rev-vdW-DF2 predicts that the band of the bend of OH bonded to Si (the higher in wavenumber of 2 such; one mode per cell) at the reacting site after the step B-O-H* + HfCl4 → B-O-HfCl3* + HCl (earlier: BCl3 binds at O-H and loses Cl as HCl, then H2O replaces the grafted group's Cl with OH, releasing HCl (twice)) on (101) surface of α-cristobalite SiO₂ with 4.9 Q³ silanols/nm² (simulation cell of 1.6 nm²) (remark: such values missed their lab check in r2SCAN+rVV10; the product may have lower forms) has a vibrational frequency in the harmonic approximation of 1051 cm-1.